Computed values

formula, space group, case, theory, remark, net magnetic moment [μB per atom]
Ce1 Pt2 Zn3, P6/mmm, -, GGA-PBEsol, doubtful, 0.10
TlNiAlF6, P312, +2.4% biaxial strain in the (0001) plane, PBEsol+U, -, 0.22
Co2 Ir12 Ni1, I4/m, -, rMS-RPBEl, -, 0.31
CaCo3V4O12, Im-3, -, GGA-PBEsol, -, 0.39
EuMgBi2, I4/mmm, -, rev-vdW-DF2+U, -, 1.75
Ag1 Cs1 Np1 S3, Cmcm, +1.2% biaxial strain in the (001) plane, vdW-DF2, -, 0.50
F6 Mn1 Sr2, Cmce, on the lattice of Sr2CuF6, HSE, -, 0.56
Al1 Bi1 Fe2 O6, P4/mmm, -, revTPSS, -, 0.58
Cr1 S4 Sb1, -, free-standing 2D crystal, r²SCAN, not the ground state, 0.47
Pd5 V1, Cmmm, -1.6% biaxial strain in the (100) plane, r²SCAN, -, 0.23
Cs4 Ir1 S4, C2/m, +3% uniaxial strain along [100], HSE, not the ground state, 0.33
trimanganese silicide (Mn3Si), Pm-3n, spins alternating (111) planes, GGA-PBEsol, -, 0.00